When one impact of a neutral 5 eV H atom on rearranged form of amorphous SiO2 with F (incident along the normal, on a line that passes 0.56 Å from F 1.4 Å below the top and 0.92 Å from Si 2.3 Å below the top, slab at 0 K) is calculated with r²SCAN molecular dynamics (remark: one trajectory, not a mean; a learned potential made the glass), the maximum recoil energy Er,max of F slab atoms is 0.51 eV.
We ran r²SCAN+rVV10 on Mo(C6H6)2 adsorbed on TiN (100), bare (supercell area of 1.16 nm²) (remark: not checked against measurements; a structure isn't fully relaxed) and found that its molecular adsorption energy (negative if bound) is -0.91 eV.
We ran ωB97M-V/C-PCM//B3LYP-D4 on the aqueous reaction H3PO4 + Hf(OH)3(OAl(OH)2(H2O)) → P(O)(OH)2(OHf(OH)3) + Al(OH)3(H2O) (1 M undissociated species in pure water, implicit solvent only) (remark: checked against only a few measurements) and found that its free-energy change ΔG from reactants to products at 25 °C is 5.0 kJ mol⁻¹.
When the band of the antisymmetric C-H stretch of CH3 bonded to N (the lower in wavenumber of 2 such; 9 modes per cell) at the reacting site after the step Ge-H* + Hf(NMe2)4 → Ge-Hf(NMe2)3* + HNMe2 on H-saturated Ge(100)-2×1 (two H per dimer, one on each Ge) (simulation cell of 1.3 nm²) is calculated with DFT-PBEsol (remark: the product may have lower forms), the intensity-weighted ⟨ν̃_harm⟩ is 2915 cm-1.
When atomic O adsorbed on chlorinated α-Al2O3(0001), with 5.1 terminal Cl and 5.1 bridging OH per nm² (coverage 0.73 per nm²) is calculated with r²SCAN+rVV10 (remark: at best metastable, as a reacted form is lower in r2SCAN+rVV10; a bond of the surface opens), the net Bader charge of the adsorbate is -0.95 e, the VL shift upon adsorption is -0.12 eV and the adsorbate magnetic moment, Hirshfeld spin analysis, magnitude is 0.00 μB.
We ran r²SCAN+rVV10 on an O atom (bonded to C; accepting an H bond from O) of gaseous acetylacetone (enol) (Hacac) (molecule in vacuo) and found that its length of the O–C bond is 1.25 angstrom and its d(H···A) of the H-bond accepted from O is 1.49 angstrom.
When the CH3N(CH)CH2CN(CH)CH3* fragmentation step giving CH3N(CH)CCH2* + CH3NCH* on a CoAl(110) slab with an Al/Co mixed termination is calculated with harmonic transition-state theory on rev-vdW-DF2 (remark: this method missed its lab check on barriers), the log10(kf/s⁻¹) at 200 °C is 8.1, the log10(kf/s⁻¹) at 300 °C is 9.0, the log10(kf/s⁻¹) at 400 °C is 9.6 and the log10 kb (s⁻¹ per site, unit coverages) at 300 °C is -1.2.
When polar orthorhombic (Pca21) ZrO2 with Ba on 6.25% of the cation sites and compensating vacancies on 3.12% of the O sites (biaxially strained (-2%) (111) film, one Zr30Ba2O62 special quasi-random supercell, monodomain state, direction 1 the long axis and direction 3 the polar axis, with P measured from fluorite) is calculated with DFT-PBEsol (remark: not checked against measurements), the piezoelectric stress coefficient e33 is -2.93 C/m2, the piezoelectric stress coefficient e31 is -1.23 C/m2, the piezoelectric stress coefficient e32 is -3.15 C/m2, the piezoelectric stress coefficient e15 is -0.27 C/m2 and the piezoelectric stress coefficient e24 is 0.61 C/m2.
When the Σ9 [1-10] ATGB with (111) and (-1-15) boundary planes in Ir (fcc) is calculated with DFT-r2SCAN, the radius of the largest interstitial hole, to the nearest nucleus is 2.07 angstrom.
We ran DFT-r2SCAN on O at the Σ13 (510)[001] STGB in bcc Mo (site of lowest segregation energy, one solute atom per 0.76 nm²) and found that its shortest O–Mo interatomic distance involving the solute is 1.98 angstrom, its Bader charge of solute O is -1.22 e and its O solute Voronoi volume is 12.7 Å³.
When the reaction N2H4* → 2 NH2* on Ru(0001) precovered with 0.6 cymene per nm² (1.59 nm² cell, cymene: p-cymene) is calculated with harmonic transition-state theory on rev-vdW-DF2 (remark: this method missed its lab check on clean surfaces' barriers), the log10(kf/s⁻¹) at 200 °C is 10.5, the log10(kf/s⁻¹) at 300 °C is 11.0, the log10(kf/s⁻¹) at 400 °C is 11.3 and the log10 kb (s⁻¹ per site, unit coverages) at 300 °C is -5.4.
We ran unimolecular rate theory on PBE0-D3(BJ) on gaseous TaBr5 (10 Pa in 100 Pa of N2) (remark: the same calculation in ωB97M-V missed its lab check on main-group rates) and found that its log10 of an upper bound on the total one-step unimolecular decomposition rate in s⁻¹ at 100 °C is -21.1, its log10 of an upper bound on the total one-step unimolecular decomposition rate in s⁻¹ at 200 °C is -13.0, its log10 of an upper bound on the total one-step unimolecular decomposition rate in s⁻¹ at 300 °C is -7.9, its log10 of an upper bound on the total one-step unimolecular decomposition rate in s⁻¹ at 400 °C is -4.4 and its lower-limit temperature for total one-step unimolecular decomposition at 0.01 s⁻¹ is 500 °C.